| crystal | space group | system | functional | remark | result |
|---|---|---|---|---|---|
| aqueous Si-Ge oxidation by CH3CO3H (SiGe cluster model: Si(OH)2F-GeH3) | - | 1 M etchant, +3 explicit H2O, multi-step oxidation | ωB97M-V/SMD//B3LYP-D4 | this method missed its lab check; the change with temperature is unreliable; ωB97M-V's barriers for Ge and SiGe are far above those from measured etch rates | effective activation Gibbs energy at 80 °C (maximum rise above the lowest preceding minimum, reactants included) 79.9 kJ mol⁻¹; log10 of the per-bond transition state theory rate in s⁻¹ at 80 °C in 1 M etchant 1.0 |
| pristine monoclinic HfO2(001) | - | surface O atom (bonded to O and 2 Hf; level with the adsorbate-free surface's top heavy atom; one of 2 alike) beside reacted F2 (split into 2 × F (on Hf)), coverage = 0.95/nm2 | r2SCAN on r2SCAN+rVV10 geometries | the surface is metastable, as it has a lower form; other products may be lower | Bader effective charge of oxygen in the ground state -0.69 e; initial-state O 1s CLS range over like atoms (max − min) 0.07 eV |
| a Si vacancy near the interface of SiO2 on the polar faces of 4H-SiC (model 3) | - | 3.2 Å into the 4H-SiC from interface 1, the Si face, (0001), of 4H-SiC against SiO2, at a site bonded to 4 C | HISS | one site in one model; a metastable level in HSE06; the defect moves or rebonds away from this site; the same calculation in HSE06 missed its lab check | Fermi level above the 4H-SiC VBM at which charge states +1 and -1 have equal formation energy 1.96 eV |
| amorphous SiO2 surface with 4.1 OH groups per nm² | - | band of the bend of CH bonded to two C and Hf (the 5th highest in wavenumber of 6 such; 2 modes per cell) at the reacting site after the step O-H* + (O)2Hf(C5H5)(NMe2)* → (O)3Hf(C5H5)* + HNMe2 (earlier: HfCp(NMe2)3 binds at O-H and loses NMe2 as HNMe2, then the grafted group loses NMe2 as HNMe2 to another O-H), simulation cell of 1.5 nm² | PBEsol | such values missed their lab check in r2SCAN+rVV10; one small patch, and a learned potential made the glass; the product may have lower forms | mean harmonic wavenumber weighted by IR intensity 892 cm⁻¹ |
| bare Co(0001) surface | - | surface Co atom (bonded to H and 9 Co, and to O of the adsorbate; 0.1 Å above the adsorbate-free surface's top heavy atom) beside the adsorbed product of the step H2O → OH* + H* (H2O dissociates at a bond to H), coverage = 1.19/nm2 | PBEsol ΔSCF on r2SCAN+rVV10 geometries | the product may have lower forms; about the mean of a spin-split line | Co 2p3/2 binding energy shift relative to the substrate peak -0.18 eV |
| the reaction NH3* → NH2* + H* on Mo(110) precovered with 3.6 PF3 per nm² | - | 1.12 nm² cell | harmonic transition-state theory on optB88-vdW//rev-vdW-DF2 | the same calculation in rev-vdW-DF2 missed its lab check on clean surfaces' barriers | base-10 logarithm of the forward reaction rate constant in s⁻¹ at 200 °C 4.7; base-10 logarithm of the forward reaction rate constant in s⁻¹ at 300 °C 6.1; base-10 logarithm of the forward reaction rate constant in s⁻¹ at 400 °C 7.0; log10(k_rev/s⁻¹) at 300 °C, per site at unit coverages 0.0 |
| bare Ru(0001) surface | - | C atom (in C3H9Si; bonded to 3 H and Si) of the adsorbed product of the step SiMe3(NMe2) → SiMe3* + NMe2*, coverage = 0.99/nm2 | RPBE ΔSCF on r2SCAN+rVV10 geometries | its lab check passed, but had no case like this; the product may have lower forms | binding energy of the C 1s photoemission line (zero at the Fermi level, calibrated using one measured line) 283.75 eV |
| reaction (Cp)* → cyclo[CCHCHCHCH]* + H* on Ir(211) precovered with 5.5 O per nm² | - | A = 1.09 nm² | r2SCAN+rVV10//rev-vdW-DF2 | the same calculation in rev-vdW-DF2 missed its lab check on clean surfaces' barriers | barrier height from the adsorbed reactant to the transition state 1.15 eV; reverse reaction barrier with respect to separately adsorbed products 1.06 eV; change in apparent activation energy relative to the clean surface, both measured from the gas phase 1.28 eV |
| Bi monomer at a close-packed step on Ag(100) | - | - | RPBE | the same calculation in r2SCAN+rVV10 missed its lab check on metal adatoms | adsorption energy at the step foot, relative to the free atom (negative = bound) -2.374 eV |
| second transition state in the aqueous oxidation of the Si-H bond of Si(OSiH3)(SiH3)2-H (a cluster model of silicon's native oxide) by H2O2 with NH3 | - | 3 further explicit waters, etchant at 1 mol/L, its parts already together, multistep oxidation; at this point: H-O forms, Si-H breaks, O-O breaks and H transfer | ωB97M-V/SMD//B3LYP-D4 | probably too high, as this functional overestimates saddles with a long O-O bond | WBI of the Si–H bond to the leaving group 0.52; IAO charge on the central Si atom 0.87 e; IAO charge on the leaving H -0.16 e |
| additional N atom in a-W2C | - | one cell, lowest-energy site, 5 × W at 1.99, 2.00, 2.01, 2.15, 2.22 Å, zero-point energy not included | RPBE on rescaled r2SCAN geometries | not checked against measurements; a most stable site has a host atom moved to another place, and a lower one may have been missed; a learned potential made the glass | absorption energy per atom at the most stable site relative to N2 gas -0.35 eV |
| a 5-atom Re cluster on Cu(100) | - | unreacted with the surface | RPBE | the same calculation in r2SCAN+rVV10 missed its lab check | heaped or upright form energy, taken relative to the flat-lying form -1.15 eV |
| GaN(10-10) surface passivated with one fluorine atom on every top-layer gallium and one hydrogen atom on every top-layer nitrogen | - | etch step *NH + HI(g) → I (on 1 Ga) + *NH-H (HI splitting its H-I bond), in-plane cell area of 0.99 nm² | r2SCAN+rVV10 | - | E_HOMO (slab, before reaction, vs. vacuum) -8.09 eV; E_LUMO − E_vac of the slab before reaction -5.20 eV; transition-state shift in the cell's outward dipole moment, referenced to the surface before the step -0.07 e Å |
| extra O atom at an interstitial site near the amorphous HfO2/amorphous SiO2 interface | - | 5.3 Å inside a-HfO2 from interface 1, coordinated by 2 O (q = +2) or 3 Hf (q = -2) | HSE06 | one site in one model; a metastable level; the defect moves or rebonds away from this site; this method missed its lab check; includes rebonding | unrelaxed trap level (-1 → -2, initial-state geometry) above the valence band top of amorphous HfO2 3.17 eV; reorganisation energy released in charge state -2 after vertical charge transition from -1 1.90 eV; unrelaxed trap level (-2 → -1, initial-state geometry) above the valence band top of amorphous HfO2 0.04 eV; reorganisation energy released in charge state -1 after vertical charge transition from -2 1.23 eV; mass-weighted displacement ΔQ between charge states -1 and -2 9.4 amu^½ Å |
| 4H-silicon carbide | P63mc | Mg_Si-Ga_Si complex, most stable geometry for each charge state | HSE06 | the spin is unsure; not checked against measurements | formation energy relative to the unstrained crystal at -1.5% hydrostatic volume strain, charge -1, Fermi energy at the valence band edge 262 meV; formation energy relative to the unstrained crystal at +1.5% hydrostatic volume strain, charge -1, Fermi energy at the valence band edge -260 meV; ΔE_form (-2% biaxial strain, (001) plane, q = -1, E_F at VBM) 495 meV; ΔE_form (+2% biaxial strain, (001) plane, q = -1, E_F at VBM) -768 meV; E_form(ε = -1%) − E_form(ε = 0), uniaxial σ ∥ [100], q = -1, E_F = E_V, lowest-energy orientation 36 meV; E_form(ε = +1%) − E_form(ε = 0), uniaxial σ ∥ [100], q = -1, E_F = E_V, lowest-energy orientation -180 meV |
| OH-functionalized Si(111) surface with one group bonded to each top-layer Si | - | band of the O-H stretch of weakly hydrogen-bonded OH bonded to Si (one mode per cell) at the reacting site after the step O-H* + MoO2Cl2 → O-MoO2Cl* + HCl, simulation cell of 1.2 nm² | r2SCAN+rVV10 | an idealized termination; the product may have lower forms | average interatomic distance in the bonds that stretch 0.965 angstrom; longitudinal Cartesian force constant between the bonded atoms 48.1 eV/Å²; H···O hydrogen bond distance 2.27 angstrom |
| amorphous oxide of In and Zn in the atomic ratio 1:5 | - | O atom (neighbours Zn at 1.97 Å (which has 4 O), Zn at 1.99 Å (4 O), Zn at 2.01 Å (4 O), Zn at 2.03 Å (4 O)), undefected host, quenched structure no. 3, broadening width 1 eV, energies corrected to reproduce the experimental peak in ZnO | r2SCAN with half a core hole | such values missed their lab check; a learned potential made the glass | E_onset (O K-edge, σ = 0.25 Mb) 531.91 eV; absorption-weighted mean photon energy ⟨E⟩ at the O K edge from 528 to 548 eV 538.75 eV; oxygen K-edge absorption peak energy (1st of 2 peaks) 534.3 eV; energy of the 2nd of 2 peaks in the O K-edge XANES 537.9 eV |
| bare GaAs(110) | - | C atom (bonded to 3 H and N; C-N 1.45 Å; one of 6 alike) of intact adsorbed Sn(NMe2)4, coverage 0.74 per nm² | PBEsol ΔSCF on r2SCAN+rVV10 geometries | its lab check passed, but had no case like this; partly dissociated, with a bond stretched by over 18% | BE(C 1s) relative to E_vac of the surface prior to adsorption (single-line experimental calibration) 290.76 eV |
| product complex of the gas-phase ligand exchange MoO2(acac)2 + BH3 → MoH(O)2(acac) + BH2OC(CH3)(CHC(CH3)(O)) | - | singlet; acac: acetylacetonate | r2SCAN-D4//ωB97X-D3(BJ) | not checked against measurements | relative enthalpy at 298 K (vs. separated reactants) -98.3 kJ mol⁻¹ |
| bare W(110) surface | - | surface W atom (bonded to 10 W, and to 2 C of the adsorbate; 0.1 Å above the adsorbate-free surface's top heavy atom; one of 2 alike) beside the adsorbed product of the step CoCp2 → Co(C5H5)* + C5H5*, coverage = 0.88/nm2 | RPBE ΔSCF on r2SCAN+rVV10 geometries | its lab check passed, but had no case like this; the product may have lower forms | binding energy of the W 4f7/2 photoemission line (zero at the Fermi level, calibrated using one measured line) 31.25 eV; W 4f7/2 binding energy shift relative to the substrate peak -0.14 eV |
| initially bare diamond(100), with symmetric dimers (2×1), after adsorbing 7.9 O per nm² | - | 1.01 nm² cell | r2SCAN+rVV10 | a rebuilt layer, which a real surface needn't reach; r2SCAN+rVV10's magnetism here may be an artefact; this method missed its lab check on level shifts | VBM of the upper half of the slab vs. vacuum -8.24 eV; LUMO energy of the top half of the slab with respect to the vacuum level -5.82 eV |
| perovskite-type SrZrO3 with 2 Nb on the Zr sublattice and 1 vacancy on the Sr sublattice per 8 formula units | - | stress-free P1 cell, most stable ordering found, pseudocubic frame with a ≤ b ≤ c | PBEsol on r2SCAN+rVV10 geometries | not checked against measurements | mean Z*_aa(Sr) 2.46 e; average Born effective charge of Sr along the b axis 2.50 e; ⟨Z*_cc⟩ of Sr 2.51 e; mean Z*_aa(Zr) 6.23 e; average Born effective charge of Zr along the b axis 6.14 e; ⟨Z*_cc⟩ of Zr 6.32 e |
| amorphous In-Ga oxide (In:Ga = 1:2) | - | O atom (bonded to 3 Ga; 2.95 Å from the defect) at interstitial H (charge -1; as a hydroxyl; nearest metals Ga at 2.4 Å, Ga at 2.6 Å, In at 2.7 Å, Ga at 2.9 Å and In at 2.9 Å) | r2SCAN | such values missed their lab check; a learned potential made the glass; metals trap two of the electrons, and in HSE06 such forms are almost never as stable as charge +1; includes a lasting rearrangement of the glass | C_Q (e²qQ/h) of ¹⁷O 5.19 MHz; electric field gradient asymmetry parameter 0.70 |
| amorphous In-Ga-Zn-O (In:Ga:Zn = 5:1:6) | - | O atom (bonded to 1 In, 1 Ga and 1 Zn; 2.85 Å from the defect) at an O vacancy with one H 2.7 Å away (charge -1; as H on metal; the missing O was bonded to 2 In and 2 Zn; the metals nearest to the vacant site are In at 1.7 Å, Zn at 1.9 Å, In at 2.0 Å, Zn at 2.7 Å and Ga at 3.6 Å) | HSE06 on r2SCAN geometries | such values missed their lab check; a learned potential made the glass; it may ionize in a larger cell; metals trap two of the electrons, and in HSE06 such forms are almost never as stable as charge +1; the sign means little, as η is near 1 | C_Q (e²qQ/h) of ¹⁷O 5.31 MHz |
| cubic Y2O3 | Ia-3 | Be migration by the interstitial mechanism, path: the lowest for long-range travel, charge +2 | r2SCAN | not checked against measurements | activation barrier for hopping 2.02 eV |
| the reaction SiF3I* → SiF3* + I* on Si-terminated ZrSi2(021) (axes c < a < b) | - | - | RPBE//rev-vdW-DF2 | the saddle is mainly another motion than the bond's breaking | apparent activation energy relative to the gas-phase reactant 0.46 eV |
| tetragonal PTO | - | Sr_Ti center | r2SCAN | - | number of unpaired spins in charge state -1 1; number of unpaired spins in charge state -2 0.0 |
| HfO2:(Y,Mo) in the polar Pca2₁ phase, on 12.5% and 6.25% of cation sites respectively | - | no applied stress, one SQS realization with cell contents Hf26Y4Mo2O64 | r2SCAN+rVV10 | not checked against measurements | tr(ε_∞)/3 4.87 |
| Si0.5Ge0.5(100)-(2×1), with one H on each dimer atom, then modified (H replaced by Cl: 4.9 per nm²) | - | recoil ejection of GeCl from the surface, kick along the outward normal to the group GeCl as a whole, which has 2 Ge-Si and 1 Ge-Ge bonds to the surface and whose Ge lies 2.10 Å below the highest atom, 1.22 nm² cell at 0 K, one trajectory after a recoil of 7.221 eV | r2SCAN molecular dynamics | - | upward displacement of the GeCl after 16.19 fs 0.57 angstrom; upward displacement of the GeCl after 31.59 fs 1.04 angstrom; upward displacement of the GeCl after 51.39 fs 1.54 angstrom; upward displacement of the GeCl after 75.59 fs 2.03 angstrom; upward displacement of the GeCl after 104.19 fs 2.52 angstrom; upward displacement of the GeCl after 139.39 fs 3.01 angstrom |
| HfZrO4 | P-1 | Co on Hf's site, an ordered alloy | r2SCAN with HSE06 band edges | less sure for a partly filled d or f shell; the host's gap may be too narrow; this method missed its lab check | transition level ε(+/0) measured from the VBM 0.87 eV; transition level ε(+/0) measured down from the CBM 4.51 eV; transition level ε(0/-) measured from the VBM 1.39 eV; transition level ε(0/-) measured down from the CBM 3.99 eV; transition level ε(-/2-) measured from the VBM 2.37 eV; transition level ε(-/2-) measured down from the CBM 3.01 eV |
| InAl3P4 | P-43m | Cl on P's site, an ordered alloy | DD-RSH-CAM | - | d_min(Cl–Al), q = +2 2.61 angstrom; displacement of Cl from the lattice site in charge state +2 0.04 angstrom; d_min(Cl–Al), q = 0 2.31 angstrom; displacement of Cl from the lattice site in charge state 0 1.04 angstrom |
| single In adatom on 1L-MoTe2 | - | - | HSE06//r2SCAN+rVV10 | the same calculation in r2SCAN+rVV10 missed its lab check on barriers | minimum activation energy for surface diffusion by hopping 0.144 eV |